DFT results

r2SCAN meta-GGA predicts that a neutral Sn vacancy (site 1 of 2) in Pt12GaSn3 (space group P4/mmm) (32-atom cell, from the pure elements) has a formation energy of 2.59 eV.
DFT (PBEsol) gives a neutral As-on-B antisite defect in Ga2BAs3 (space group I-4m2) (54-atom cell, from the pure elements) (remark: doubtful) a formation energy of 0.06 eV.
rVV10 gives a neutral Mo vacancy in Cu2MoSe4 (space group I-42m) (35-atom cell, from the pure elements) a formation energy of 3.21 eV.
HSE06+D3(BJ) predicts that a neutral Se interstitial in Mo2Re2S7Se (space group Pm) (24-atom cell, from the pure elements) (remark: doubtful: it includes the strain energy of another functional's geometry) has a formation energy of 2.15 eV.
SevenNet-0 (machine-learned potential) predicts that a neutral Zr vacancy (site 2 of 2) in Zr4C2SbAs (space group P-6m2) (32-atom cell, from the pure elements) has a formation energy of 3.80 eV.
DFT (PBEsol) gives a neutral Hf vacancy in HfNb2VC4 (space group I4/mmm) (32-atom cell, from the pure elements) a formation energy of 6.30 eV.
DFT-LDA predicts that a neutral S vacancy (site 4 of 4) in a sheet of Hf3PtS8 (36-atom cell, from the pure elements) (remark: doubtful: it includes the strain energy of another functional's geometry) has a formation energy of 2.31 eV.
r2SCAN meta-GGA predicts that a neutral Nb vacancy in Hf2Ta2NbC5 (space group I4/mmm) (50-atom cell, from the pure elements) has a formation energy of 5.37 eV.
PET-OMat-S (machine-learned potential) predicts that a neutral As vacancy (site 3 of 3) in Ga7As6Sb (space group I-4m2) (28-atom cell, from the pure elements) has a formation energy of 2.63 eV.
WC gives a neutral Ta-on-Si antisite in Ta4CoSi (space group I422) (24-atom cell, from the pure elements) (remark: doubtful: it includes the strain energy of another functional's geometry) a formation energy of 4.00 eV.
rev-vdW-DF2 predicts that a neutral In-on-Cu antisite defect (site 4 of 4) in AgCu3In (space group P-1) (30-atom cell, from the pure elements) (remark: doubtful: it includes the strain energy of another functional's geometry) has a formation energy of 0.66 eV.
PET-OMat-S (machine-learned potential) gives a neutral In vacancy (next to 4 N) in In4N2PAs (space group P3m1) (32-atom cell, from the pure elements) a formation energy of 4.07 eV.
DFT-LDA predicts that a neutral Te-on-Hg antisite defect in HgZn4S2Te3 (space group R3m) (40-atom cell, from the pure elements) (remark: doubtful: it includes the strain energy of another functional's geometry) has a formation energy of 1.90 eV.
r2SCAN meta-GGA predicts that a neutral P-on-Ru antisite defect in CoRuP2 (space group P2_1/m) (32-atom cell, from the pure elements) has a formation energy of 2.95 eV.
DFT (PBEsol) predicts that neutral C in an interstitial position in LuPtAl (space group Pnma) (24-atom cell, from the pure elements) has a formation energy of 1.44 eV.
vdW-DF-C09 gives a neutral Te vacancy (5-fold site) in YTe2 (space group P4/nmm) (24-atom cell, Y-rich) (remark: doubtful: it includes the strain energy of another functional's geometry) a formation energy of 1.87 eV.
HSE06 hybrid DFT gives a neutral Sc-on-Sn antisite defect (site 2 of 2) in ScAgSn2Se4 (space group P2/m) (32-atom cell, from the pure elements) (remark: doubtful: it includes the strain energy of another functional's geometry) a formation energy of -2.95 eV.
r2SCAN+SOC gives a neutral Sc vacancy in YSc2Cu (space group Cmcm) (32-atom cell, from the pure elements) (remark: doubtful: it includes the strain energy of another functional's geometry) a formation energy of 2.01 eV.
DFT (PBEsol) gives a neutral H interstitial in Zr6ZnSb2 (space group P31m) (27-atom cell, from the pure elements) a formation energy of -0.88 eV.
DFT-LDA predicts that a neutral As-on-In antisite in InAl5As6 (space group C2) (48-atom cell, from the pure elements) (remark: doubtful: it includes the strain energy of another functional's geometry) has a formation energy of 1.68 eV.
mBEEF predicts that a neutral Al-on-La antisite in La2Cu4AlSn3 (space group P-4m2) (30-atom cell, from the pure elements) (remark: doubtful: it includes the strain energy of another functional's geometry) has a formation energy of 3.97 eV.
r2SCAN+D3(BJ) gives a neutral Ta-on-Nb antisite defect (site 1 of 5) in TaNb5V2C4 (space group Pm) (24-atom cell, from the pure elements) a formation energy of -0.19 eV.
DFT (PBEsol) predicts that a neutral Se vacancy (site 1 of 3) in La8P3Se5 (space group R-3m) (32-atom cell, from the pure elements) has a formation energy of 4.72 eV.
r2SCAN+SOC predicts that a neutral Pt interstitial in Ba2Pt6GaGe (space group R-3m) (30-atom cell, from the pure elements) (remark: doubtful: it includes the strain energy of another functional's geometry) has a formation energy of 1.40 eV.
DFT (PBEsol) predicts that a neutral C interstitial in Zr2TiMoC4 (space group R3m) (32-atom cell, from the pure elements) has a formation energy of 3.10 eV.
DFT (PBEsol) predicts that neutral B in an interstitial position in Au2Ag (space group I4/mmm) (27-atom cell, Ag-rich) (remark: doubtful) has a formation energy of 1.78 eV.
AM05 gives a neutral Zn vacancy (site 2 of 3) in MgCdZn3O5 (space group Cm) (30-atom cell, from the pure elements) (remark: doubtful: it includes the strain energy of another functional's geometry) a formation energy of 6.06 eV.
mBEEF gives a neutral Ga-on-In antisite (site 2 of 2) in In2GaAs3 (space group P21) (24-atom cell, from the pure elements) (remark: doubtful: it includes the strain energy of another functional's geometry) a formation energy of -0.11 eV.
PET-MAD-S 1.6 (machine-learned potential) gives a neutral Y-on-In antisite defect in BaYIn2 (space group P4/mmm) (32-atom cell, from the pure elements) a formation energy of 1.57 eV.
r2SCAN meta-GGA predicts that a neutral Sn-on-Hf antisite in HfSnS2Te2 (space group P-3m1) (24-atom cell, from the pure elements) (remark: doubtful: it includes the strain energy of another functional's geometry) has a formation energy of 3.36 eV.
DFT (PBEsol) predicts that a neutral Ta vacancy in TaCo2Al5 (space group I4/mmm) (40-atom cell, from the pure elements) has a formation energy of 1.44 eV.
DFT (PBEsol) predicts that a neutral Y interstitial in Y3Pd2 (space group P4/mbm) (30-atom cell, Pd-rich) (remark: doubtful: a label or description may not fit the structure that was computed) has a formation energy of 3.48 eV.